Calculated properties

- Sr₂CaO₃ (P3̄m1, trigonal), (0001) biaxial strain, ε = -1.2%: PBE volume 16.2 Å³/atom